First-principles data

[rev-vdW-DF2//r2SCAN+rVV10] α-cristobalite SiO2(101) with a single-silanol density of 4.9 nm⁻², reaction O-H* + SiMe(OMe)3 + H2O → O-SiMe(OMe)2* + MeOH + H2O (first ligand exchange), 1.63 nm² cell (remark: r2SCAN+rVV10 missed its lab check on barriers): E_a (from the adsorbed state) = 1.22 eV, E_TS relative to the separated reactants = -0.50 eV, activation barrier for the reverse reaction, starting from the adsorbed products = 1.15 eV, largest energy rise from any state to any later state along the reaction coordinate, including product desorption = 1.23 eV
[HSE06-D3(BJ)//r2SCAN+rVV10] Ge(110) surface with all other surface sites capped by H, reaction Si2Cl6(g) → Si2Cl5* + Cl* (dissociative adsorption) at two bonded surface atoms (bare Ge and bare Ge), 1.36 nm² cell (remark: r2SCAN+rVV10 missed its lab check on barriers): activation barrier from the adsorbed state = 0.53 eV, transition state energy with respect to the isolated reactants = -0.13 eV, reverse activation barrier E_a(rev) = 1.66 eV, ΔE‡_overall, largest rise from any state to a subsequent one = 0.53 eV